Simulation summary

| Compound | Case | Method | Remark | C_Q(⁴⁷Ti) [MHz] |
|---|---|---|---|---|
| anatase TiO₂ | vanadium at the Ti position, charge 0, spin 1/2, about Cs symmetry, nucleus: Ti with 6 O at 1.90 to 1.99 Å, 3.01 Å from the atom with the most spin, mean of 2 alike | r2SCAN on HSE06 geometries | not checked against measurements | 4.51 |